LaYInGa (space group P4mm), (110) surface, 7.8 Å film
functional: r²SCAN+SOC
surface energy per unit area: 0.96 J/m²

YAgS2 (space group P-421m)
functional: MS1
electron band mass: 0.44 m_0

CdHgTe2 (space group Fdd2)
functional: HSE06
atomic volume: 35.4 Å³/atom

Y3Al4Ge2 (space group P31m, #157), neutral interstitial N, 27-atom cell, from the pure elements
functional: PET-OMat-S (machine-learned potential)
E_form: -1.97 eV

Li4Ca3Si2N6 (space group C2/m, #12), neutral Ca vacancy (12-fold site), 30-atom cell, from the pure elements
functional: r²SCAN+D3(BJ)
remark: doubtful: it includes the strain energy of another functional's geometry
E_form: 5.30 eV

InAlO3 (space group Pnma), (100) surface, 10.5 Å film
functional: WC
ionisation energy: 6.71 eV

In3Se4 (space group C2/m)
functional: PET-OMat-S (machine-learned potential)
formation energy: -0.47 eV atom⁻¹

ZrTiGe(001) slab (space group I4/mmm, #139), 22.3 Å film
functional: optB88-vdW
E_vac − EF: 2.93 eV